compound & space group & functional & remark & effective mass of electrons [m_0] \\
\hline
SrAg$_2$S$_2$ & P$\bar{3}$m1 & PBEsol & - & 0.14 \\
InPO$_4$ & I4$_1$/amd & r2SCAN & - & 0.36 \\
BeZn$_5$Se$_6$ & P3m1 & optB86b-vdW+U & - & 0.13 \\
CdInAlO$_4$ & Imma & r2SCAN & - & 0.26 \\
NaBeAs & P4/nmm & HSE06 & doubtful & 0.45 \\
Sr$_2$CAs$_2$BrI & Cm & r2SCAN & - & 2.36 \\
LiCa$_2$AgBr$_6$ & R3 & PBEsol & - & 0.35 \\
PNSe & P3$_2$ & r2SCAN+D4 & - & 0.92 \\
Mg3Zn4Te7 & R3m & PBEsol & - & 0.11 \\
ordered Mg$_{0.25}$Cd$_{0.5}$Hg$_{0.25}$S & I$\bar{4}$2m & PBEsol & - & 0.14 \\
Ca$_3$SrNb$_2$O$_9$ & P$\bar{3}$m1 & LDA & - & 0.67 \\
ordered Mg$_{0.8}$Hg$_{0.2}$S$_{0.2}$Te$_{0.8}$ & R3m & r2SCAN & - & 0.15 \\